Simulation summary

- Co₂MoTi₂Ta (Fmm2, No. 42): GGA-PBEsol enthalpy of formation -0.25 eV/atom
- Mg₃CaSe₄ (Cm, No. 8), at a pressure of 2 GPa: r²SCAN lowest ω_opt(Γ) (< 0 if imaginary) 67.65 cm⁻¹, average electronic part of the relative permittivity 4.603, long-wavelength refractive index n∞ averaged over polarisation directions 2.146
- TiCu₃S₂Te₂ (Cmm2, No. 35): DFT-LDA density of states N(E) averaged over approximately EF ± 0.2 eV 0.604 states/eV per atom
- ordered LaBr₂I₀.₅Cl₀.₅ (Amm2, No. 38): DFT-LDA (remark: doubtful: it relaxed to a cell whose proportions differ from the given one's by over 8%) volume 29.2 Å³ per atom
- SnZn₂AuBa (I4mm, No. 107): LAK (remark: doubtful: it includes the strain energy of another functional's geometry) enthalpy of formation -0.43 eV/atom
- ordered In₀.₇₅Al₀.₂₅As₀.₇₅Sb₀.₂₅ (Pmm2, No. 25), at a pressure of 2 GPa: BEEF-vdW volume 28.8 Å³ per atom
- 3R-molybdenum disulfide (R3m, No. 160), +1.5% axial strain in the [112̄0] direction: rev-vdW-DF2 strain energy per atom 2.399 meV/atom, σ (uniaxial, tension positive) 2.891 GPa
- GaAl₂Lu₂N₅ (R3̄m, No. 166), -3.6% axial strain in the [11̄00] direction: HSE calculated lowest direct bandgap 2.894 eV